{"formula": "InGaO₃", "sg": "R3c", "case": "(112̄0)-plane biaxial strain: -3%", "xc": "PBE", "strain normal to the (11-20) plane [%]": 2.375}
{"formula": "ferroelectric lithium metatantalate", "sg": "R3c", "case": "(112̄0)-plane biaxial strain: -1.2%", "xc": "PBEsol", "strain normal to the (11-20) plane [%]": 0.696}
{"formula": "NbCrCN", "sg": "P3m1", "case": "+3% biaxial strain in the (11-20) plane", "xc": "PBE", "strain normal to the (11-20) plane [%]": -1.774}
{"formula": "ordered AlP₀.₅As₀.₅", "sg": "P3m1", "case": "(112̄0)-plane biaxial strain: -1.5%", "xc": "PBEsol", "strain normal to the (11-20) plane [%]": 1.122}
{"formula": "NiPt", "sg": "P3m1", "case": "(112̄0)-plane biaxial strain: +0.8%", "xc": "PBE", "strain normal to the (11-20) plane [%]": -0.613}
{"formula": "NbMo₂CN₂", "sg": "P6̄m2", "case": "(112̄0)-plane biaxial strain: +0.5%", "xc": "PBEsol", "strain normal to the (11-20) plane [%]": -0.267}
{"formula": "Ti₄HgPbC₂", "sg": "P6̄m2", "case": "(112̄0)-plane biaxial strain: -1%", "xc": "PBEsol", "strain normal to the (11-20) plane [%]": 0.551}
{"formula": "HfCo6Ge4Si2", "sg": "P-6m2", "case": "-2% biaxial strain in the (11-20) plane", "xc": "r2SCAN", "strain normal to the (11-20) plane [%]": 1.359}
{"formula": "ordered Hg₀.₂₅Zn₀.₇₅Te", "sg": "P3m1", "case": "(112̄0)-plane biaxial strain: +1.5%", "xc": "r2SCAN", "strain normal to the (11-20) plane [%]": -1.127}
{"formula": "hexagonal Mg2Ni", "sg": "P6222", "case": "+1.2% biaxial strain in the (11-20) plane", "xc": "PBE", "strain normal to the (11-20) plane [%]": -0.790}
{"formula": "PtNiAl₃", "sg": "P3m1", "case": "(112̄0)-plane biaxial strain: -1%", "xc": "PBEsol", "strain normal to the (11-20) plane [%]": 0.761}
{"formula": "SnSi₆C₇", "sg": "R3m", "case": "(112̄0)-plane biaxial strain: +2%", "xc": "PBE", "strain normal to the (11-20) plane [%]": -0.610}